Calculated properties

crystal; symmetry; system; functional; remark; result
K4PtNi; R-3m; uniaxial [1-100] strain of +2%, laterally clamped; DFT-PBEsol; -; "energy difference ΔE with respect to the unstrained lattice 0.904 meV/atom; tension-positive uniaxial stress 0.381 GPa"
SnGe2N4; Imma; +1.5% biaxial strain in the (001) plane; DFT-PBE; -; "energy difference ΔE with respect to the unstrained lattice 4.793 meV/atom; average in-plane stress (σxx + σyy)/2 (tensile > 0) 4.542 GPa"
TiTaNbN3; Imm2; +3.6% (010) biaxial strain; SevenNet-0 (machine-learned potential); -; "energy difference ΔE with respect to the unstrained lattice 39.80 meV/atom; average in-plane stress (σxx + σyy)/2 (tensile > 0) 14.43 GPa"
marcasite-type RuSb2; Pnnm; +2% biaxial strain in the (001) plane, other dimensions held; DFT-PBEsol; -; "energy difference ΔE with respect to the unstrained lattice 18.02 meV/atom; average in-plane stress (σxx + σyy)/2 (tensile > 0) 6.615 GPa"
Mg6ZnO7; C2/m; -0.5% (100) biaxial strain; SevenNet-l3i5 (machine-learned potential); -; "energy difference ΔE with respect to the unstrained lattice 0.492 meV/atom; average in-plane stress (σxx + σyy)/2 (tensile > 0) -1.624 GPa"
rhombohedral BiFeO3; -; -1.5% (0001) biaxial strain; MACE-MPA-0 (machine-learned potential); -; "energy difference ΔE with respect to the unstrained lattice 5.477 meV/atom; average in-plane stress (σxx + σyy)/2 (tensile > 0) -4.450 GPa"
ZrNb3C4; R-3m; +2% (0001) biaxial strain; CHGNet 0.3.0 (machine-learned potential); -; "energy difference ΔE with respect to the unstrained lattice 10.96 meV/atom; average in-plane stress (σxx + σyy)/2 (tensile > 0) 7.400 GPa"
rhombohedral Sb; R-3m; +1% biaxial strain in the (0001) plane; DFT-PBE; -; "energy difference ΔE with respect to the unstrained lattice 1.690 meV/atom; average in-plane stress (σxx + σyy)/2 (tensile > 0) 0.891 GPa"
rutile TiO2; P42/mnm; -1.2% (001) biaxial strain; DFT-PBEsol; -; "energy difference ΔE with respect to the unstrained lattice 3.883 meV/atom; average in-plane stress (σxx + σyy)/2 (tensile > 0) -4.619 GPa"
alpha-quartz SiO2; P3121; +2% (11-20) biaxial strain; BKS (force field); -; "energy difference ΔE with respect to the unstrained lattice 3.445 meV/atom; average in-plane stress (σxx + σyy)/2 (tensile > 0) 2.112 GPa"
Pb2CdSn3Te6; P4/mmm; +1% uniaxial strain along [110], other dimensions held; DFT-PBEsol; -; "energy difference ΔE with respect to the unstrained lattice 0.793 meV/atom; tension-positive uniaxial stress 1.123 GPa"
zincblende SiGe; F-43m; +1.6% equibiaxial strain in (001), other strain components zero; PET-MAD-S 1.6 (machine-learned potential); -; "energy difference ΔE with respect to the unstrained lattice 6.089 meV/atom; average in-plane stress (σxx + σyy)/2 (tensile > 0) 2.721 GPa"
NiO; R-3m; +2.4% equibiaxial strain in (11-20), other strain components zero; DFT-PBEsol; doubtful; energy difference ΔE with respect to the unstrained lattice 14.07 meV/atom
MoReS2Te2; Imm2; +1% (001) biaxial strain; PET-OMAD-S (machine-learned potential); -; "energy difference ΔE with respect to the unstrained lattice 1.229 meV/atom; average in-plane stress (σxx + σyy)/2 (tensile > 0) 0.899 GPa"
W2MoS5Se; -; freestanding sheet, uniaxial strain of +1% parallel to the shortest primitive vector, no Poisson relaxation; Stillinger-Weber (force field); -; "energy difference ΔE with respect to the unstrained lattice 1.066 meV/atom; 2D uniaxial stress σ (positive in tension) 1.177 N/m"
Nb3CN2; Pmmn; -3% equibiaxial strain in (001), other strain components zero; PET-OMAD-S (machine-learned potential); -; "energy difference ΔE with respect to the unstrained lattice 44.67 meV/atom; average in-plane stress (σxx + σyy)/2 (tensile > 0) -23.96 GPa"
B2TaNbO8; I-4m2; uniaxial [110] strain of +2%, laterally clamped; MACE-MPA-0 (machine-learned potential); -; "energy difference ΔE with respect to the unstrained lattice 3.337 meV/atom; tension-positive uniaxial stress 5.723 GPa"
BaHfFe2Si2; P4mm; -1.6% (100) biaxial strain; SevenNet-0 (machine-learned potential); -; "energy difference ΔE with respect to the unstrained lattice 3.611 meV/atom; average in-plane stress (σxx + σyy)/2 (tensile > 0) -1.841 GPa"
SbInNi2O6; R3; +3% biaxial strain in the (0001) plane; SevenNet-l3i5 (machine-learned potential); -; "energy difference ΔE with respect to the unstrained lattice 17.80 meV/atom; average in-plane stress (σxx + σyy)/2 (tensile > 0) 8.164 GPa"
CuAu-I AlInAs2; -; +2.4% (001) biaxial strain; MACE-MPA-0 (machine-learned potential); -; "energy difference ΔE with respect to the unstrained lattice 5.846 meV/atom; average in-plane stress (σxx + σyy)/2 (tensile > 0) 1.466 GPa"
FePtNi6; P4/mmm; ε_[100] = +3%, uniaxial; EAM (force field); -; "energy difference ΔE with respect to the unstrained lattice 3.619 meV/atom; tension-positive uniaxial stress 3.546 GPa"
kappa-Al2O3; -; shear strain of +3% between the [001] and [010] directions; rigid-ion Morse (force field); -; "energy difference ΔE with respect to the unstrained lattice 2.608 meV/atom; shear stress 3.211 GPa"
cubic AlP; -; -0.8% (110) biaxial strain; GFN1-xTB (tight binding); -; "energy difference ΔE with respect to the unstrained lattice 1.171 meV/atom; average in-plane stress (σxx + σyy)/2 (tensile > 0) -1.141 GPa"
4H-Ge; P63/mmc; +0.75% (10-10) biaxial strain; GFN1-xTB (tight binding); -; "energy difference ΔE with respect to the unstrained lattice 1.010 meV/atom; average in-plane stress (σxx + σyy)/2 (tensile > 0) 0.908 GPa"
GaAlNP; P3m1; +0.8% (0001) biaxial strain; DFT-PBE; -; "energy difference ΔE with respect to the unstrained lattice 1.362 meV/atom; average in-plane stress (σxx + σyy)/2 (tensile > 0) 1.726 GPa"
SnPbZr2O6; Pmm2; ε_[010] = +1.5%, uniaxial; SevenNet-l3i5 (machine-learned potential); -; "energy difference ΔE with respect to the unstrained lattice 1.484 meV/atom; tension-positive uniaxial stress 2.100 GPa"
ZrTiN2; R-3m; -0.8% (0001) biaxial strain; SevenNet-l3i5 (machine-learned potential); -; "energy difference ΔE with respect to the unstrained lattice 1.789 meV/atom; average in-plane stress (σxx + σyy)/2 (tensile > 0) -3.304 GPa"
BeHgZn2Te4; C2; +0.8% (001) biaxial strain; SevenNet-0 (machine-learned potential); -; "energy difference ΔE with respect to the unstrained lattice 0.788 meV/atom; average in-plane stress (σxx + σyy)/2 (tensile > 0) 0.542 GPa"
millerite (NiS); R3m; +2% biaxial strain in the (0001) plane, other dimensions held; PET-MAD-S 1.6 (machine-learned potential); -; "energy difference ΔE with respect to the unstrained lattice 9.349 meV/atom; average in-plane stress (σxx + σyy)/2 (tensile > 0) 5.088 GPa"
Zn5SSe2Te2; R3m; +2.4% uniaxial strain along [11-20]; PET-MAD-S 1.6 (machine-learned potential); -; "energy difference ΔE with respect to the unstrained lattice 3.013 meV/atom; tension-positive uniaxial stress 1.673 GPa"
Ge2N2O; Cmc21; +1.6% biaxial strain in the (001) plane, other dimensions held; DFT-PBE; -; "energy difference ΔE with respect to the unstrained lattice 4.659 meV/atom; average in-plane stress (σxx + σyy)/2 (tensile > 0) 3.295 GPa"
AlSbO4; P3121; +3% biaxial strain in the (0001) plane; PBE+D3; -; "energy difference ΔE with respect to the unstrained lattice 4.005 meV/atom; average in-plane stress (σxx + σyy)/2 (tensile > 0) 1.388 GPa"